compound & symmetry & experiment & functional & remark & formation energy [eV per atom] \\
\hline
PbZnYb & P63mc & - & GAM & doubtful: it includes the strain energy of another functional's geometry & -0.03 \\
kyanite (Al2SiO5) & - & formation enthalpy = -2594.3 kJ/mol (kyanite, 298 K) & MACE-MPA-0 (machine-learned potential) & - & -3.09 \\
Ga2Se2S3 & Cm & - & PBEsol & - & -0.44 \\
ZrBi3AgNa2S8 & C2/m & - & MACE-MPA-0 (machine-learned potential) & - & -0.77 \\
ordered Zr0.5Ti0.5AsTe & Imm2 & - & r²SCAN & doubtful: it includes the strain energy of another functional's geometry & -0.87 \\
KCl2 & C2/m & - & LDA & doubtful: it includes the strain energy of another functional's geometry & -1.48 \\
AlW4Ta5 & P4/mmm & - & GAM & doubtful: it includes the strain energy of another functional's geometry & -0.09 \\
AgPd4O8 & C2/m & - & HSE06 & doubtful: it includes the strain energy of another functional's geometry & -0.17 \\
Al3PtRu2 & Cmmm & - & PET-OMat-S (machine-learned potential) & - & -0.86 \\
Au2W5Ta & P-4m2 & - & HSE06 & doubtful: it includes the strain energy of another functional's geometry & 0.35 \\
PtSnHfSe6 & Cm & - & r²SCAN+D3(BJ) & - & -0.78 \\
Al5IrNi2Co2 & C2/m & - & PBEsol & - & -0.68 \\
Fe4MoHf5 & P4/mmm & - & r²SCAN+rVV10 & doubtful: it includes the strain energy of another functional's geometry & -0.09 \\
CuAg2Mg & Fm-3m & - & HSE06 & doubtful: it includes the strain energy of another functional's geometry & -0.08 \\
ZrSc3O6 & P21/m & - & PBEsol & - & -3.49 \\
TaNb2Si6 & C222 & - & PBEsol & - & -0.64 \\